First-principles data

Calculations on the decomposition of Si3H8* into SiH3SiH2SiH2* and H* over Si-terminated C54 TiSi2(111) with CH3 preadsorbed at 10.3 × 10¹⁴ cm⁻² (1.36 nm² cell) with harmonic transition-state theory on optB88-vdW//rev-vdW-DF2 (remark: the same calculation in rev-vdW-DF2 missed its lab check on clean surfaces' barriers; the layer has a lower arrangement that the search missed; the surface itself rearranges; the layer rearranges into a lower form than its reference; may include a further rebuilding of the surface; the barrier may be too low, as DFT didn't follow the whole path) yield a log10 of the reaction probability per collision from the gas (300 °C, if the layer doesn't block it) of -15.3.
Calculations on the reaction Ru(Me-amd)2(CO)2* → Ru(Me-amd)2(CO)* + CO* on Ru(10-15) precovered with 5.9 Si per nm² (1.69 nm² cell, Me-amd: N,N'-dimethylacetamidinate) with harmonic transition-state theory on r2SCAN+rVV10//rev-vdW-DF2 (remark: the same calculation in rev-vdW-DF2 missed its lab check on clean surfaces' barriers; no saddle, as the path falls straight to the products; may be too fast, as any rise to the separated fragments isn't counted) yield a log10 of the reaction probability per collision from the gas (300 °C) of 0.0.
Calculations on the reaction Mo(C6H6)2* → Mo(cyclo[CCHCHCHCHCH])(C6H6)* + H* on Mo(321) precovered with 10.8 H per nm² (1.67 nm² cell) with harmonic transition-state theory on rev-vdW-DF2 (remark: this method missed its lab check on clean surfaces' barriers; may be too fast, as any rise to the separated fragments isn't counted) yield a log10 of the reaction probability per collision from the gas (300 °C, if the layer doesn't block it) of 0.0.
With harmonic transition-state theory on rev-vdW-DF2, we obtain for CH3CH2OH* → CH3CH2O* + H*, Ir(111), 2.5 Me-amd nm⁻² precoverage (1.61 nm² cell, Me-amd: N,N'-dimethylacetamidinate) (remark: this method missed its lab check on clean surfaces' barriers; any barrier to entering the layer is left out) a log10 of the reaction probability per collision from the gas (300 °C, if the layer doesn't block it) of -2.0.
Calculations on the dissociation step *RhCl(CO)2 → *RhCl(CO) + *CO on H/Rh(211) with 11.2 H atoms per nm² already on the surface (1.07 nm² cell) with harmonic transition-state theory on optB88-vdW//rev-vdW-DF2 (remark: the same calculation in rev-vdW-DF2 missed its lab check on clean surfaces' barriers; the barrier may be too high, as the path starts above the reactants' lowest state; any barrier to entering the layer is left out; may be too fast, as any rise to the separated fragments isn't counted) yield a log10 of the reaction probability per collision from the gas (300 °C, if the layer doesn't block it) of 0.0.
Calculations on the reaction RhF6* → RhF5* + F* on Si-terminated MnP-type RhSi(011) (axes b < a < c) precovered with 12.6 H per nm² (1.58 nm² cell) with harmonic transition-state theory on r2SCAN+rVV10//rev-vdW-DF2 (remark: the same calculation in rev-vdW-DF2 missed its lab check on clean surfaces' barriers; any barrier to entering the layer is left out; may be too fast, as any rise to the separated fragments isn't counted) yield a log10 of the reaction probability per collision from the gas (300 °C, if the layer doesn't block it) of 0.0.